crystal; symmetry; system; functional; remark; result
am-In2O3; -; "O atom (bonded to 4 In; 2.91 Å from the defect) at interstitial H (charge +1; as a hydroxyl; nearest metals In at 2.5 Å, In at 2.6 Å, In at 2.7 Å, In at 2.8 Å and In at 3.0 Å)"; r²SCAN; "such values missed their lab check; a learned potential made the glass"; "NQCC C_Q for ¹⁷O -2.05 MHz; EFG asymmetry parameter η 0.43"
MeSH adsorbed on bare monoclinic WO3(001); -; molecularly adsorbed at 0.92 per nm²; RPBE-D3//r²SCAN+rVV10; not checked against measurements; E_ads (negative for stable adsorption) -0.87 eV
reaction Co(acac)* → Co* + acac* on Al/Co-terminated CoAl(110); -; acac: acetylacetonate; RPBE//rev-vdW-DF2; "this method puts whole depositions too far uphill; the program warned about an electronic state; may include the slab's own magnetism"; ΔE of reaction with adsorbates at infinite separation 0.20 eV
dissociative electron attachment to gas-phase BHBr yielding H⁻ and BBr; -; -; PBE0-D3(BJ)//ωB97X-D3(BJ); not checked against measurements; minimum energy thermochemically required for the reaction at 0 K 2.36 eV
wurtzite Al0.75Sc0.25N with 8.33% Hf on the cation sublattice and 8.33% C on the anion sublattice; -; fully relaxed, single Al32Sc12Hf4C4N44 SQS; r²SCAN+rVV10; -; "mean in-plane Born effective charge of N (plane normal to c) -2.81 e; mean c-axis Born effective charge of N -2.99 e; mean in-plane Born effective charge of C (plane normal to c) -2.68 e; mean c-axis Born effective charge of C -3.74 e"
Rh; Fm-3m; interstitial H, most stable site, H next to 6 Rh, H taken from H2 gas; r²SCAN; -; "solution energy without ZPE correction 0.27 eV; solution energy E_sol including zero-point energy 0.25 eV"
two-atom system of uncharged Na and Sr in free space; -; lowest electronic state found, relative to the separated-atom limit; scalar-relativistic r²SCAN; not checked against measurements; "two-body interaction energy at 1.1 Å separation 58.78 eV; two-body interaction energy at 1.2 Å separation 41.88 eV; two-body interaction energy at 1.3 Å separation 29.91 eV; two-body interaction energy at 1.4 Å separation 21.39 eV; two-body interaction energy at 1.5 Å separation 15.33 eV; two-body interaction energy at 1.6 Å separation 11.11 eV"
gas-phase insertion Co(tmeda)Cl2 + SiCl2 → Co(SiCl3)(tmeda)Cl; -; tmeda: tetramethylethylenediamine; ωB97X-D3(BJ); -; "Co–Cl bond distance (reacting bond, first reactant) 2.21 Å; first-reactant Mayer bond order for the Co–Cl bond that undergoes reaction 0.85; Hirshfeld partial charge on the Co atom of the first reactant 0.26 e"
Cu2O(100) with a bridging OH density of 5.6 nm⁻², as a model of the native oxide on Cu; -; "reaction Ru(EtCp)2 → C14H17Ru* + H* (by C-H scission; Ru(EtCp)2 = bis(ethylcyclopentadienyl)ruthenium) at a full inhibitor layer of aniline (bound by aniline + OH* → C6H6N* + H2O; 4.2 per nm²), 10 Pa gas pressure, 1.43 nm² cell"; transition-state theory on r²SCAN+rVV10; "not checked against measurements; a surface atom is drawn up, over an unknown barrier; from a constrained structure, not a true saddle; with estimated vibrations"; "Arrhenius activation energy at 250 °C, relative to the adsorbed state 3.50 eV; log10 of the attempt frequency for reaction from the adsorbed state in s⁻¹ at 250 °C 14.0; log10 of the surface reaction rate constant relative to the adsorbed state, k in s⁻¹, T = 250 °C -19.7; lg of the reactive collision probability at the surface at 250 °C -32.3"
Si3N4/GaN structure with polar interfaces; -; "N atom (bonded to 2 Si at 1.77 to 1.80 Å and 1 Ga at 1.99 Å; 2.7 Å from the defect's centre; 1.3 Å into the amorphous Si3N4 from the interface at the Ga face (0001) of GaN) at an N vacancy (charge +1; 1.5 Å into the amorphous Si3N4 from the interface at the Ga face (0001) of GaN) in a stack"; HSE06 ΔSCF; "atoms' shifts narrowly missed their lab check; one small model of the interface; a bond of the stack has broken"; N 1s BE shift vs. the same atom without the defect -1.35 eV
corundum (Al2O3); -; (Ge_{Al}–V_{O}) defect complex, charge 0, spin 1/2, about C1 symmetry, nucleus: O with 3 Al at 1.84 to 1.97 Å and 1 Ge at 1.95 Å, 1.95 Å from the atom with the most spin; r²SCAN on HSE06 geometries; -; local spin population from Voronoi analysis 0.044 electrons
Hf1 O4 Zr1; Pc; (V_{O}–V_{O}) defect complex, polar orthorhombic phase, Hf and Zr in alternate (001) planes, charge -1, spin 1/2, on the O site with 2 Hf and 2 Zr at a mean 2.19 Å and the O site with 2 Hf and 2 Zr at a mean 2.19 Å, about C1 symmetry, nucleus: Zr with 6 O at 2.07 to 2.24 Å, 3.4 Å from the atom with the most spin; PBEsol on HSE06 geometries; "hardly checked against measurements for such a metal; this charge is never the stable one; the orbital term is left out, and may be large; the isotropic part lacks core polarization"; ⁹¹Zr dipolar hyperfine term T (A∥ = a_iso + 2T) -2.36 MHz
amorphous InGaZnO4; -; "O atom (of a hydroxyl; neighbours Ga at 1.97 Å (which has 5 O), Ga at 2.09 Å (5 O), Zn at 2.35 Å (5 O); H at 0.971 Å; 0.97 Å from the defect) at interstitial H (charge -1; as a hydroxyl; nearest metals Ga at 2.5 Å, Ga at 2.5 Å, Ga at 2.8 Å, Ga at 2.9 Å and In at 3.0 Å)"; HSE06 on r²SCAN geometries; "such values missed their lab check; a learned potential made the glass; metals trap two of the electrons, and in HSE06 such forms are almost never as stable as charge +1; includes a lasting rearrangement of the glass"; "NQCC C_Q for ¹⁷O -6.62 MHz; EFG asymmetry parameter η 0.26"
Al1 Pd1; P2_13; point defect Al_{Pd}; r²SCAN + dilute-defect thermodynamics; not checked against measurements; effective defect formation energy in the stoichiometric compound at low temperature 1.58 eV
reaction Ru(acac)3* + H* → Ru(acac)2* + Hacac* on Ru(0001) precovered with 7.5 H per nm²; -; 1.59 nm² cell, Hacac: acetylacetone (enol), acac: acetylacetonate; harmonic transition-state theory on optB88-vdW//rev-vdW-DF2; "the same calculation in rev-vdW-DF2 missed its lab check on clean surfaces' barriers; the barrier may be too low, as DFT didn't follow the whole path; DFT didn't follow the whole path; may be too fast, as any rise to the separated fragments isn't counted"; "lg(kf/s⁻¹) at 200 °C, site-normalised, unit coverages -0.9; lg(kf/s⁻¹) at 300 °C, site-normalised, unit coverages 1.6; lg(kf/s⁻¹) at 400 °C, site-normalised, unit coverages 3.3"
cubic SiC (3C, F-43m) doped with 4.5×10²⁰ cm⁻³ Al (0.926% of the Si sites); -; non-SOC calculation, ordered array of neutral impurities, host at its undoped r2SCAN lattice constants; TASK on r²SCAN geometries; the same calculation in HSE06 missed its lab check; "calculated Δ(EC − EV) of the pristine host with the same density p of jellium-compensated holes 0.012 eV; hole optical effective mass (undoped host, same hole concentration, jellium background) 0.650 m_e; ħω_p (unscreened, undoped host with jellium background, equal hole density) 0.975 eV"
Al3 Sc1; Pm-3m; Hf replacing Sc at the coherent twin interface with (111) twin plane; r²SCAN; -; "Bader charge of Hf at the site nearest the fault plane 0.83 e; dNN(Hf), site closest to fault plane 2.88 Å; hafnium Bader net charge away from the fault (bulk-like site) 0.75 e; nearest-neighbor distance of Hf far from the fault 2.887 Å; relaxation volume at a bulk-like site far from the fault plane -1.8 Å3"
product complex of the gas-phase silylation Pt(MeCp)(CH3)3 + SiH4 → Pt(SiH3)(CH3)3 + MeCpH; -; "singlet; MeCpH: 1-methylcyclopentadiene"; r²SCAN-D4//ωB97X-D3(BJ); not checked against measurements; 298 K enthalpy referenced to the isolated reactants -22.1 kJ mol⁻¹
second intermediate in the aqueous cleavage of the Si-C bond of Si(OH)3-CH2SiH3 (a cluster model of SiC or SiCO) by acid hydrolysis with H3O⁺; -; "1 further explicit water, etchant at 1 mol/L, dissociative path; at this point: with the bond broken and nothing in its place"; B3LYP-D4/C-PCM; -; d(Si–C) for the bond to the leaving group 3.661 Å
the gas-phase reaction SiH2(NHtBu)2 + NH3 → SiH(NH2)(NHtBu)2 + H2; -; -; transition-state theory on ωB97M-V//PBE0-D3(BJ); "not checked against measurements; the barrier from the reactants' complex may be much higher"; "log10 of the rate per molecule in s⁻¹ at a co-reactant partial pressure of 100 Pa and 200 °C -13.5; log10 of the rate per molecule in s⁻¹ at a co-reactant partial pressure of 100 Pa and 300 °C -10.9; log10 of the rate per molecule in s⁻¹ at a co-reactant partial pressure of 100 Pa and 400 °C -9.0"
the gas-phase dissociative electron attachment e⁻ + Si2H5Cl → Si2H5 + Cl⁻; -; parent molecule: chlorodisilane; ωB97M-V//ωB97X-D3(BJ); not checked against measurements; minimum energy thermochemically required for the reaction at 0 K 0.99 eV
transition state of the gas-phase reaction HfCpCl3 + SiH(OSiH3)3 → Hf(Si(OSiH3)3)CpCl2 + HCl; -; "singlet path; second reactant: a molecular model of a hydride; surface modeled: silica"; ωB97X-D3(BJ); another of the model's groups binds in the highest saddle, which may lie too low; "magnitude of ν_imag 462 1/cm; length of the extra hafnium-silicon bond connecting the two reaction partners 3.51 Å; bond order (Mayer) of the additional Hf···Si bonding interaction between the reactants 0.14; length of the extra hafnium-hydrogen bond connecting the two reaction partners 2.38 Å; bond order (Mayer) of the additional Hf···H bonding interaction between the reactants 0.20; sum of Hirshfeld charges on the atoms of the first reactant 0.10 e"
gas-phase reaction ZnH(NEtMe) → ZnH + NEtMe; -; -; r²SCAN-D4//PBE0-D3(BJ); not checked against measurements; bond dissociation enthalpy (BDE) at 298 K 276.1 kJ mol⁻¹
diamond (C); -; point defect Fe_{i}, charge q = 0, 2S = 2; HSE06 (partly with r²SCAN force constants) + T-matrix and Boltzmann transport; "the same calculation in r2SCAN missed its lab check; leaves out scattering by the defect's spin or reorientation; rough, as it's largely extrapolated to long waves; from a small supercell, whose images affect the defect strongly"; lattice thermal conductivity κL (300 K, 1e21 defects/cm³) 129 W/m·K